Simulation summary

the reaction C2H2* + O* → CHC* + OH* on Rh(111) by RPBE//rev-vdW-DF2 (remark: not checked against measurements) -> surface reaction energy ΔE, each adsorbate in its own cell 0.69 eV
bare Ru(0001), reaction Ru(chd)(CO)3 → Ru(chd)(CO)2* + CO* (Ru(chd)(CO)3 = tricarbonyl(1,3-cyclohexadiene)ruthenium) at a full inhibitor layer of butanethiol (bound by BuSH → C4H9S* + ½ H2; 5.7 per nm²), 1.57 nm² cell by rev-vdW-DF2//r2SCAN+rVV10 (remark: not checked against measurements; a spectator ligand has slipped on or left its metal; the inhibitors move aside, over an unknown barrier) -> ΔE_rxn (separated reactants → adsorbed products) 1.35 eV
the reaction Al(acac)(CH3)* → Al(acac)* + CH3* on Cu(111), acac: acetylacetonate by optB88-vdW//rev-vdW-DF2 (remark: this method puts whole depositions too far uphill) -> surface reaction energy ΔE, each adsorbate in its own cell 0.94 eV
non-crystalline Si3N4 with 4.3 surface NH2 and 4.3 surface NH per square nanometer, reaction N-[C3H7Cl2Si]* + HfCl4 → N-HfCl3* + [C3H7Cl2Si]Cl at a full inhibitor layer of trichloro(propyl)silane (bound by Si(nPr)Cl3 + H* → SiC3H7Cl2* + HCl; 2.6 per nm²), less one molecule per cell,, slab cell with a surface area of 1.16 nm² by rev-vdW-DF2//r2SCAN+rVV10 (remark: not checked against measurements; its edge-sharing tetrahedra may be unusually reactive; one patch of a glass that a learned potential made; the slab has a lower form) -> ΔE_rxn (separated reactants → adsorbed products) -0.09 eV, reaction energy from the separated reactants to the separated products 0.56 eV
dissociation step *Ti(NH2)(HI)I → *Ti(NH2)I + *HI on the (100) facet of TiN terminated by both N and Ti by RPBE//rev-vdW-DF2 (remark: this method puts whole depositions too far uphill) -> surface reaction energy ΔE, each adsorbate in its own cell 0.20 eV
amorphous hydrogenated silicon with 10 at.% hydrogen content (simulated as H12Si108), reaction Si-H + HF → Si-F + H2 of one molecule with one Si-H bond, at one 1.49 Å bond picked for a low transition state, with the attacked Si bonded to H at 1.49, H at 1.49, Si at 2.30 and Si at 2.30 Å, and the leaving H to Si at 1.49 Å, the 1st of 2 such by rev-vdW-DF2 on r2SCAN+rVV10 geometries (remark: the same calculation in r2SCAN+rVV10 missed its lab check on reaction energies; a learned potential made the glass; some cells of the glass have a lower form) -> E_products − E_reactants (free molecule and empty glass as reactants, byproduct removed to the gas phase) -0.94 eV
amorphous TiO2 with 4.1 OH per nm², reaction RuCpEt(CO)2 → Ru(C5H5)Et(CO)* + CO (RuCpEt(CO)2 = dicarbonyl(cyclopentadienyl)(ethyl)ruthenium), 1.46 nm² cell by HSE06-D3(BJ)//r2SCAN+rVV10 (remark: not checked against measurements; one patch of a glass that a learned potential made) -> ΔE_rxn (separated reactants → adsorbed products) 0.61 eV, reaction energy from the separated reactants to the separated products 0.94 eV, gaseous product desorption energy 0.33 eV
decomposition of surface-bound CH3N(C)CH2 to surface-bound CH3N(C)CH and hydrogen adatom on Co(0001) by r2SCAN+rVV10//rev-vdW-DF2 (remark: not checked against measurements) -> surface reaction energy ΔE, each adsorbate in its own cell -0.10 eV